{"formula": "VNbO4", "sg": "I41md, No. 109", "case": "spin-restricted", "xc": "PBEsol", "density of states within about 0.4 eV of the Fermi level [states/eV per atom]": 0.659}
{"formula": "ordered ZrNiGe0.25Si0.75", "sg": "Pm, No. 6", "xc": "WC", "density of states within about 0.4 eV of the Fermi level [states/eV per atom]": 0.484}
{"formula": "Nb8CN7", "sg": "C2/m, No. 12", "case": "uniaxial strain ε = -1% along [100]", "xc": "optB88-vdW", "density of states within about 0.4 eV of the Fermi level [states/eV per atom]": 0.283}
{"formula": "rhombohedral Sb", "sg": "R-3m", "xc": "PW91", "remark": "doubtful", "density of states within about 0.4 eV of the Fermi level [states/eV per atom]": 0.161}
{"formula": "NiIn2S4", "sg": "Fd-3m", "xc": "PBEsol", "density of states within about 0.4 eV of the Fermi level [states/eV per atom]": 0.663, "spin polarisation near the Fermi level [%]": -26.07, "largest spin moment on one atom [μB]": 0.724}
{"formula": "ZrAs2", "sg": "Pnma", "case": "+6.75% shear strain between [100] and [010]", "xc": "r2SCAN", "density of states within about 0.4 eV of the Fermi level [states/eV per atom]": 0.183, "energy relative to the unstrained cell [meV/atom]": 28.07, "shear stress [GPa]": 6.554}
{"formula": "ordered Si0.5Ge0.25Sn0.25", "sg": "Cm, No. 8", "case": "[010], [100] shear strain component = +3.6%", "xc": "PBEsol", "density of states within about 0.4 eV of the Fermi level [states/eV per atom]": 0.125, "energy relative to the unstrained cell [meV/atom]": 3.163, "shear stress [GPa]": 1.197}
{"formula": "HfNbC2", "sg": "C2/c, No. 15", "xc": "PBE", "density of states within about 0.4 eV of the Fermi level [states/eV per atom]": 0.288, "energy relative to the Pmmn order [meV/atom]": -4.721}
{"formula": "Be12Ta", "sg": "I4/mmm, No. 139", "xc": "LDA", "density of states within about 0.4 eV of the Fermi level [states/eV per atom]": 0.190}
{"formula": "MnB4", "sg": "Immm", "case": "no spin", "xc": "r2SCAN", "density of states within about 0.4 eV of the Fermi level [states/eV per atom]": 0.288, "energy relative to the ferromagnetic start [meV per Mn atom]": 126.4}
{"formula": "lautite (CuAsS)", "case": "+1% equibiaxial strain in (010)", "xc": "LDA", "density of states within about 0.4 eV of the Fermi level [states/eV per atom]": 0.099, "energy relative to the unstrained cell [meV/atom]": 1.605, "mean in-plane stress, positive in tension [GPa]": 1.474}
{"formula": "VWSe2Te2", "sg": "P3m1, No. 156", "case": "in the NbWSe2Te2 lattice", "xc": "PBE", "density of states within about 0.4 eV of the Fermi level [states/eV per atom]": 0.304, "spin polarisation near the Fermi level [%]": -25.31, "largest spin moment on one atom [μB]": 1.226}
{"formula": "CdCu5O6", "sg": "P3m1, No. 156", "case": "in the MgCu5O6 lattice", "xc": "PBE", "density of states within about 0.4 eV of the Fermi level [states/eV per atom]": 0.962, "spin polarisation near the Fermi level [%]": -12.40}
{"formula": "4Hb-tantalum(IV) selenide", "sg": "P63/mmc, No. 194", "case": "-3.6% equibiaxial strain in (0001)", "xc": "r2SCAN", "density of states within about 0.4 eV of the Fermi level [states/eV per atom]": 0.471}
{"formula": "HfTaSi3Ge", "sg": "Cm", "xc": "LDA", "density of states within about 0.4 eV of the Fermi level [states/eV per atom]": 0.407}
{"formula": "NbW2MoSe8", "sg": "Pmm2, No. 25", "case": "+2% axial strain along [001] at fixed cross-section", "xc": "GFN1-xTB (tight binding)", "remark": "doubtful: the average over energy may be far from the value at the Fermi level itself, and can even change the other way", "density of states within about 0.4 eV of the Fermi level [states/eV per atom]": 0.300}
{"formula": "ordered Hf0.25Zr0.25Ti0.5GeSi", "sg": "C222, No. 21", "xc": "LAK", "density of states within about 0.4 eV of the Fermi level [states/eV per atom]": 0.319}
{"formula": "NbTi3Ge4Si4", "sg": "C2, No. 5", "xc": "PBE", "density of states within about 0.4 eV of the Fermi level [states/eV per atom]": 0.318}
{"formula": "Sc7Cl10", "sg": "C2/m", "case": "-0.5% biaxial strain in the (001) plane", "xc": "PBEsol", "density of states within about 0.4 eV of the Fermi level [states/eV per atom]": 0.565, "energy relative to the unstrained cell [meV/atom]": 0.205, "mean in-plane stress, positive in tension [GPa]": -0.285}
{"formula": "TaRuCN", "sg": "P3m1, No. 156", "xc": "TPSS", "density of states within about 0.4 eV of the Fermi level [states/eV per atom]": 0.530}
{"formula": "ordered TiS0.5Se1.5", "sg": "P3m1, No. 156", "xc": "PBE+D3(BJ)", "density of states within about 0.4 eV of the Fermi level [states/eV per atom]": 0.313}
{"formula": "SnSi5C4Ge2", "sg": "P3m1", "case": "+2.4% uniaxial strain along [1-100]", "xc": "LDA", "density of states within about 0.4 eV of the Fermi level [states/eV per atom]": 0.158}
{"formula": "CrWVO6", "sg": "P-421m", "case": "+2.4% biaxial strain in the (001) plane", "xc": "PBEsol", "density of states within about 0.4 eV of the Fermi level [states/eV per atom]": 0.372, "spin polarisation near the Fermi level [%]": 36.66, "largest spin moment on one atom [μB]": 2.708, "energy relative to the unstrained cell [meV/atom]": 13.88, "mean in-plane stress, positive in tension [GPa]": 9.160}
{"formula": "simple cubic elemental tin", "xc": "LDA", "density of states within about 0.4 eV of the Fermi level [states/eV per atom]": 0.556}